Calculated properties

When BaPbMnZn$_2$As$_2$O$_2$ in I4mm is calculated with GGA-PBEsol, the DOS within ~0.2 eV of E$_F$ is 0.261 states/eV per atom, the DOS spin polarization near E$_F$ is -60.05 % and the largest local spin magnetic moment μ$_{spin}$ is 3.964 μB.